Calculated properties

rev-vdW-DF2 predicts that CH2CHCHCH2O adsorbed on Ru(10-15) has a shortest bond from adsorbate C to surface Ru of 2.12 Å, a shortest bond from adsorbate O to surface Ru of 1.90 Å, a longest C-C bond length within the adsorbate of 1.52 Å and a C-O bond length within the adsorbate of 1.43 Å.